Simulation summary

Cu<sub>4</sub>In<sub>2</sub>GaAlS<sub>8</sub> in #81 by r²SCAN => formation energy -0.74 eV per atom
Sr<sub>3</sub>SnO<sub>4</sub> in #36 by r²SCAN => formation energy -2.59 eV per atom
TiMoMnRu3Ga2 in Cmme by PBEsol => formation energy -0.36 eV per atom
Ti<sub>3</sub>PtP<sub>2</sub> in #51 by r2SCAN+rVV10 => formation energy -1.16 eV per atom